Simulation summary

monoclinic In4GaAs2Sb3 (space group No. 8), zinc-on-indium substitution (site 3 of 4), sublattice concentration 1/12 by AM05 (remark: doubtful: it includes the strain energy of another functional's geometry) → substitution energy 0.35 eV